First-principles data

| formula | space group | system | functional | remark | result |
|---|---|---|---|---|---|
| Sc5GeS5 | C2/m | (100) surface, 11.0 Å film | r²SCAN | - | vacuum work function 3.61 eV |
| RuAuZn2 | P4/mmm | Au_Ru[0], pure-element reservoirs, 32-atom supercell | r2SCAN+SOC | doubtful: it includes the strain energy of another functional's geometry | formation energy E_f -0.17 eV |